Calculated properties

compound	space group	case	measured	functional	remark	result
GaN (gallium nitride)	#136	-	GaN (P63mc): formation enthalpy -37.7 kcal/mol (standard heat of formation extracted from N2 equilibrium pressure curve, equilibrium N2 pressure)	DFT-LDA	-	ΔEf -0.65 eV/atom
Pt4NiHg	P4/mmm	-	-	SevenNet-0 (machine-learned potential)	-	atomic volume 15.8 Å^3/atom
InAl4PAs4	R3m	-1.5% uniaxial strain along [0001]	-	GFN1-xTB (tight binding)	-	elastic strain energy 1.377 meV atom⁻¹; uniaxial normal stress (compression negative) -1.319 GPa
AsCl2Br	P1	at 6 GPa	-	HSE06+D3	-	atomic volume 23.8 Å^3/atom
vacancy-ordered double perovskite rubidium hexachloropalladate	-	-	-	WC	-	calculated E_gap 1.18 eV
Cu4Hg2SiGeS8	#6	-1% uniaxial strain along [100]	-	r²SCAN	-	lowest optical-branch frequency at the BZ center (negative for an imaginary mode) 31.72 1/cm
ZrAg5	#189	-	-	PET-OMAD-S (machine-learned potential)	-	elastic tensor component C44 30.30 GPa; Poisson's ratio νH in the Hill approximation 0.341; vL (polycrystal) 4.190 km s⁻¹; vt (polycrystal) 2.059 km s⁻¹; θD from the mean sound velocity 265.9 K
Au2Ag	#71	-	-	DFT-LDA	-	atomic volume 16.6 Å^3/atom
CdAlPSe	R3m	-	-	B1WC	-	calculated direct gap Eg,dir 2.441 eV
MgZn5O6	#164	+1% uniaxial strain along [0001]	-	r²SCAN+D4	-	lowest optical-branch frequency at the BZ center (negative for an imaginary mode) 67.61 1/cm; mean electronic dielectric constant ε∞ 4.386; orientationally averaged refractive index in the long-wavelength limit 2.094
B35 iron germanide	-	+3% biaxial strain in the (10-10) plane	-	MACE-MPA-0 (machine-learned potential)	-	elastic strain energy 18.37 meV atom⁻¹; direction-averaged in-plane stress σip (positive for tension) 6.356 GPa
Rb4Li4Te3Se	#107	-	-	WC	doubtful: it includes the strain energy of another functional's geometry	energy relative to the composition-weighted average of RbLiTe and RbLiSe in their P4/nmm forms 7.572 meV atom⁻¹